Compound & Symmetry & System & Method & Surface energy [J/m^2] \\
\hline
BaAl11 & I41/amd & (211) surface & r2SCAN & 0.83 \\